DFT results

At the MACE-MPA-0 (machine-learned potential) level, η-Cu2In [P63/mmc] shows a cell volume per atom of 15.5 Å3/atom.

According to PET-OMAD-S (machine-learned potential), tetragonal PtCd₈ [I4/mmm] has a cell volume per atom of 19.4 Å3/atom.

At the r2SCAN level, orthorhombic Ag₁₀Au₂In₃Bi [Pmmm] shows a cell volume per atom of 18.9 Å3/atom.

At the PET-OMAD-S (machine-learned potential) level, monoclinic Rb₂AgTlF₆ [C2/m] (-2% [100] uniaxial strain) shows a cell volume per atom of 17.9 Å3/atom.

At the PET-OMat-S (machine-learned potential) level, orthorhombic Sn₂PbCdTe₄ [Cmmm] shows a cell volume per atom of 32.4 Å3/atom.

According to r2SCAN, monoclinic SnCd₅Se₅Te [P2/m] (external pressure of 3 GPa) has a cell volume per atom of 23.5 Å3/atom.

At the PET-OMat-S (machine-learned potential) level, trigonal Ti₅TaSiC₃ [P3m1] shows a cell volume per atom of 13.7 Å3/atom.

At the HSE06 level, tetragonal LaMgBi₂ [I4/mmm] shows a cell volume per atom of 30.1 Å3/atom.

According to CHGNet 0.3.0 (machine-learned potential), tetragonal BaRu₂SiP [I4mm] (-1% [001] uniaxial strain) has a cell volume per atom of 20.8 Å3/atom.

According to PBEsol, orthorhombic LaAu₂ [Cmmm] has a cell volume per atom of 23.2 Å3/atom.

At the r²SCAN+D3(BJ) level, hexagonal WV₂S₄Se₂ [P-6m2] shows a cell volume per atom of 19.0 Å3/atom.

According to PBEsol, rhombohedral K₂InAsI₆ [R3] has a cell volume per atom of 41.1 Å3/atom.

According to PBEsol, Ti3TaC3 [Cmcm] has a cell volume per atom of 11.4 Å3/atom.

According to LAK, hexagonal Ta₄AuHgC₂ [P-6m2] has a cell volume per atom of 15.6 Å3/atom.

According to r²SCAN+SOC, LaPdPb2 [Cmcm] has a cell volume per atom of 27.3 Å3/atom.

According to GAM, tetragonal TiNb₄Mo₅ [P4/mmm] has a cell volume per atom of 16.7 Å3/atom.